[transition-state theory on rev-vdW-DF2//r2SCAN+rVV10] amorphous SiO2 with 4.1 OH per 100 Å² of surface, (cyclopentadienyl)tris(dimethylamido)zirconium adsorbed, 1.45 nm² surface unit cell, gas-phase pressure of 10 Pa (remark: not checked against measurements; one patch of a glass that a learned potential made; the slab has a lower form): log10(θ) at adsorption-desorption equilibrium for the intact molecule, 250 °C, reactions ignored = -6.3